Calculated properties

crystal & symmetry & functional & calculated band gap [eV] \\
\hline
Al2SeS & R3m & PBE0@PBE & 2.63 \\